1. Al₅NiZr₂ in Pbam: r2SCAN meta-GGA ε_1 at 633 nm 4.7, imaginary part of the dielectric constant at a wavelength of 633 nm 21
2. AgPd₂Sc₂ in C2/c: r2SCAN meta-GGA ε_1 at 633 nm -1.7, imaginary part of the dielectric constant at a wavelength of 633 nm 14
3. Ga₂PdPt₂ in R-3m: r2SCAN meta-GGA ε_1 at 633 nm -8.3, imaginary part of the dielectric constant at a wavelength of 633 nm 15
4. C₃In₂N₃Zr₈ in P-3m1: r2SCAN meta-GGA ε_1 at 633 nm 0.43, imaginary part of the dielectric constant at a wavelength of 633 nm 21
5. Au₂PdPt in R3m: r2SCAN meta-GGA ε_1 at 633 nm -10, imaginary part of the dielectric constant at a wavelength of 633 nm 21
6. Ga₃NiSr₂Zn₄ in P-4m2: r2SCAN meta-GGA ε_1 at 633 nm -3.9, imaginary part of the dielectric constant at a wavelength of 633 nm 16
7. FeNNi₂Zn in P4/mmm: r2SCAN meta-GGA ε_1 at 633 nm 1.4, imaginary part of the dielectric constant at a wavelength of 633 nm 13
8. AgZn3Ga4 in C2/m: r2SCAN meta-GGA ε_1 at 633 nm -37, imaginary part of the dielectric constant at a wavelength of 633 nm 33
9. OSb₂Sr₃ in Cmcm: r2SCAN+rVV10 ε_1 at 633 nm 2.0, imaginary part of the dielectric constant at a wavelength of 633 nm 0.91
10. Fe3Ni2Pd2 in Cmmm: r2SCAN meta-GGA ε_1 at 633 nm -7.5, imaginary part of the dielectric constant at a wavelength of 633 nm 26
11. La4P2TeSe in P2/m: r2SCAN+rVV10 ε_1 at 633 nm 5.5, imaginary part of the dielectric constant at a wavelength of 633 nm 1.2
12. La2NiCu5 in Cmcm: r2SCAN meta-GGA ε_1 at 633 nm -6.9, imaginary part of the dielectric constant at a wavelength of 633 nm 18
13. Ag₃IrY₄ in R-3m: r2SCAN meta-GGA ε_1 at 633 nm -3.2, imaginary part of the dielectric constant at a wavelength of 633 nm 8.3
14. Ag₂In₂Mg₅ in Cmce: r2SCAN meta-GGA ε_1 at 633 nm -28, imaginary part of the dielectric constant at a wavelength of 633 nm 16
15. In₅Pd in Pmma: r2SCAN meta-GGA ε_1 at 633 nm -30, imaginary part of the dielectric constant at a wavelength of 633 nm 26
16. NiAs-type aluminum phosphide: r2SCAN meta-GGA ε_1 at 633 nm 22, imaginary part of the dielectric constant at a wavelength of 633 nm 4.7